Q: What does DD-r2SCAN give for N on O's site next to a vacancy of O in HfZrO4 [Pc] (an ordered alloy, in its lowest form at each charge) (remark: not checked against measurements)?
A: The relaxation volume in charge state +1 with the Fermi level at the valence band maximum is 1.7 Å3, the trace of the relaxation volume tensor for q = +1, E_F at the CBM is 3.8 Å3, the dE_f/dε_∥ ((001) biaxial strain, tension positive, charge state +1, E_F = E_VBM) is 33 meV/% and the strain coefficient of the formation energy for uniaxial stress along [100], tension positive, charge state q = +1, E_F = VBM is 10 meV/%.